First-principles data

DFT-PBEsol gives K2PtAs2 (space group Cmcm) an atomic volume of 27.3 Å^3/atom. r²SCAN50 predicts that monoclinic barium strontium nickel sulfide BaSr2NiS4 (space group C2/c) (remark: not the ground state) has a net magnetic moment μ of 0.25 μB/atom. DFT (LDA) predicts that In3BAsSb3 (space group R3m) has a N(E) within ~0.2 eV of EF of 0.098 states/eV per atom. DFT-HSE06 predicts that rhombohedral lithium iridium sulfide LiIrS2 (space group R-3m) has a ΔHf of -0.86 eV per atom. HSEsol predicts that orthorhombic zirconium carbide Zr3C (space group Immm) has a N(E) within ~0.2 eV of EF of 0.615 states/eV per atom and a Fermi-surface average of vF of 3.698 10⁵ m/s. WC gives ZnPt2In (space group Pmm2) (on the lattice of MgPt2In) a theoretical bandgap energy of 0.00 eV. DFT-r2SCAN predicts that orthorhombic CaMgSeS (space group Amm2) (uniaxially strained by -2.4% along [010]) (remark: without LO-TO splitting) has a maximum zone-center phonon frequency (no LO-TO splitting) of 360 cm-1. LC-ωPBE gives cubic BaSrSn intermetallic (space group F-43m) an atomic volume of 45.8 Å^3/atom.